Within r²SCAN, the CsCl-type NiAl Σ3 (112)[11̄0] symmetric tilt boundary with interstitial F (4.98 solutes per nm² of boundary) (remark: the solute changed the boundary's structure) is found to have a nearest-neighbour F–Al spacing (minimum) of 1.91 Å, a nearest-neighbour F–Ni spacing (minimum) of 2.16 Å, a Bader charge of the F solute of -1.05 e and a solute-induced expansion normal to the boundary (relative to the clean boundary) of 0.65 Å.
The V_Nb–F complex in niobium trialuminide (NbAl₃) (space group I4/mmm) (fluorine with 2 Al in its first coordination shell) was studied in r²SCAN, where its nearest F–Al separation equals 1.93 Å and its distance from F to the nearest ideal Nb lattice site (vacant) equals 1.40 Å.
F trapped at a vacancy of Ni in Ni3Al (space group Pm-3m) (F next to 1 Al and 2 Ni) was studied in r²SCAN (remark: run without spin, though r2SCAN would give the crystal moments), where its nearest F–Al separation equals 1.86 Å, its nearest F–Ni separation equals 2.11 Å and its distance from F to the nearest ideal Ni lattice site (vacant) equals 0.78 Å.
Within r²SCAN, the θ-CuAl₂(110) homojunction with Al/Al₂ terminations and an interfacial F coverage of 8.2 atoms nm⁻² (listed in order from bottom to top, close-packed rows aligned in plane) (remark: an idealized interface) is found to have a nearest-neighbour F–Al spacing (minimum) of 1.75 Å and a nearest-neighbour F–Cu spacing (minimum) of 3.27 Å.
Within r²SCAN, the Ru_Al–F_Al pair (with F off-center) in aluminum (Al) (space group Fm3̄m) (3.44 Å pair in a 108-site cell, parent sites 4.88 Å apart, 2 host atoms common to both first shells, F–Al coordination number 3) is found to have a nearest F–Al separation of 1.95 Å and an off-center displacement of F of 1.51 Å.
Within r²SCAN, F in an interstitial position in titanium trialuminide (TiAl₃) (space group I4/mmm) (F at its preferred site, with 2 Al and 1 Ti in its coordination shell) is found to have a nearest F–Al separation of 1.81 Å, a nearest F–Ti separation of 2.07 Å and a distance from F to the nearest ideal Al lattice site of 1.47 Å.
Within r²SCAN, an interstitial fluorine impurity at a Σ5 [001](210) symmetric tilt boundary in RuAl (CsCl structure) (2.51 solutes per nm² of boundary) (remark: the solute changed the boundary's structure) is found to have a nearest-neighbour F–Al spacing (minimum) of 1.96 Å, a nearest-neighbour F–Ru spacing (minimum) of 2.20 Å, a Bader charge of the F solute of -0.97 e and a solute-induced expansion normal to the boundary (relative to the clean boundary) of 0.38 Å.